Simulation summary

CsK$_2$InBr$_4$ in I4/mmm, under 2 GPa pressure
functional: DFT-LDA
effective mass of electrons: 0.43 m_0

PbSnZnTe$_3$ in I4mm
functional: SevenNet-0 (machine-learned potential)
remark: without LO-TO splitting
maximum zone-center phonon frequency (no LO-TO splitting): 185 cm⁻¹

CoAl6Ge2 in P-6, -4.5% uniaxial strain along [11-20]
functional: HSE06 hybrid DFT
calculated band gap: 0.00 eV

Mn2Ni3 in I4/mmm
functional: r2SCAN meta-GGA
remark: not the ground state
formation energy per atom: -0.21 eV per atom

Ni$_{10}$HgAu in C2/m
functional: DFT (PBEsol)
magnetic moment per atom: 0.42 Bohr magnetons per atom

LaIn$_3$ in Pm$\bar{3}$m
functional: r2SCAN meta-GGA
min. optical phonon freq. at Γ (imag. as negative): 68.14 cm⁻¹

Co$_8$Cu in I4/mmm
functional: PET-OMat-S (machine-learned potential)
min. optical phonon freq. at Γ (imag. as negative): 152.9 cm⁻¹

Mn$_2$Co$_3$Si in P6$_3$/mmc
functional: DFT (PBEsol)
volume: 11.3 Å³ per atom

Sc2AuAl4Ge2 in I4/mmm
functional: PET-OMat-S (machine-learned potential)
elastic tensor component C$_{44}$: 15.85 GPa
Poisson's ratio (Voigt–Reuss–Hill average): 0.392
polycrystalline longitudinal sound velocity: 4.454 km/s
S-wave velocity of the polycrystalline material: 1.875 km/s
Debye temperature from elastic constants: 238.3 K

C$_2$As$_2$F$_{12}$N$_2$Te$_4$ in P2$_1$/c, under 2 GPa pressure
functional: HSE06+D3(BJ)
remark: doubtful
hole effective mass m$_h$* harmonically averaged over directions: 2.810 m_0

HgGaCl4 in P-1, at 2 GPa
functional: HSE06+D3
calculated band gap: 3.83 eV

UCu2Si2 in I4/mmm
functional: DFT (PBEsol)
formation energy per atom: -0.30 eV per atom

ordered In$_{0.2}$Ga$_{0.8}$P$_{0.8}$Sb$_{0.2}$ in Cm
functional: GFN1-xTB (tight binding)
volume: 23.9 Å³ per atom

C$_4$H$_{12}$Cl$_2$CoN$_{20}$ in P4nc
functional: DFT (PBEsol)
magnetic moment per atom: 0.03 Bohr magnetons per atom

SrSc$_2$S$_3$O in Cmc2$_1$, (001) in-plane biaxial strain of +2.25%
functional: PET-OMat-S+D3(BJ) (machine-learned potential)
volume: 19.5 Å³ per atom

Fe$_3$GaTl$_2$ in P4/mmm
functional: MS-PBEl
remark: doubtful: it includes the strain energy of another functional's geometry
formation energy per atom: 0.40 eV per atom

HfTaV$_2$O$_6$ in R3, under 20 GPa pressure
functional: r2SCAN meta-GGA
magnetic moment per atom: 0.10 Bohr magnetons per atom

Zr2Mo3Ni in R-3m
functional: SevenNet-l3i5 (machine-learned potential)
G$_H$: 28.27 GPa
VRH-averaged elastic modulus E: 80.36 GPa
elastic tensor component C$_{11}$: 211.1 GPa
elastic tensor component C$_{12}$: 152.3 GPa
elastic tensor component C$_{13}$: 140.5 GPa
elastic tensor component C$_{33}$: 240.0 GPa

C16H10ZnN4O2 in P-1
functional: rVV10
compression modulus: 19 GPa

Al$_4$Fe$_2$IrRh in P4/mmm
functional: PET-OMat-S (machine-learned potential)
compression modulus: 193 GPa

C20H12N4NiS8 in P-1, at 3 GPa
functional: HISS
largest atomic spin magnetic moment: 0.168 Bohr magnetons

ordered Cu$_2$Zn$_{0.5}$Cd$_{0.5}$O$_4$ in F$\bar{4}$3m
functional: rSCAN
magnetic moment per atom: 0.57 Bohr magnetons per atom

ordered In$_{0.4}$Ga$_{0.6}$As in Cm
functional: GFN1-xTB (tight binding)
G$_H$: 23.95 GPa
VRH-averaged elastic modulus E: 63.43 GPa
Poisson's ratio (Voigt–Reuss–Hill average): 0.324
H$_V$ (empirical estimate): 3.617 GPa
polycrystalline longitudinal sound velocity: 4.093 km/s
S-wave velocity of the polycrystalline material: 2.089 km/s

Pb4SnSe3Te2 in R3m, +1.5% biaxial strain in the (11-20) plane, other dimensions held
functional: GFN1-xTB (tight binding)
strain energy per atom: 7.698 meV/atom
⟨σ$_∥$⟩ (tension positive): 2.796 GPa

Ni2CuGa in P4/mmm, on the lattice of Ni2CuSn
functional: HSE06 hybrid DFT
calculated band gap: 0.00 eV

CaSnC2O6 in R-3, +1.5% biaxial strain in the (0001) plane
functional: r2SCAN meta-GGA
remark: doubtful
effective mass of electrons: 1.19 m_0

Pb2HgZnSe4 in Pm
functional: PET-OMat-S (machine-learned potential)
min. optical phonon freq. at Γ (imag. as negative): 19.20 cm⁻¹

AuIn3Sr4N4 in I4mm, +0.75% (001) biaxial strain
functional: r2SCAN meta-GGA
lattice parameter a: 5.414 angstrom
unit cell dimension c: 16.67 angstrom
volumetric mass density: 6.442 g cm⁻³
average distance from each atom to its closest neighbor: 2.242 angstrom
distance from gold to the closest atom in its first coordination shell: 2.097 angstrom
longest Au bond length in the first coordination shell: 2.097 angstrom

Li3Hg2In3Se8 in P-4
functional: DFT (PBEsol)
effective mass of electrons: 0.12 m_0

Zn$_2$Al$_2$N$_2$SO in Pm
functional: PBE0-1/3
calculated minimum direct energy gap: 3.464 eV

Nb$_3$FeCu in Fmmm, cell parameters taken from Zr$_3$FeCu
functional: r2SCAN meta-GGA
calculated band gap: 0.00 eV

Ca$_2$LaSbO$_6$ in P2$_1$/c
functional: MACE-MPA-0 (machine-learned potential)
volume: 14.4 Å³ per atom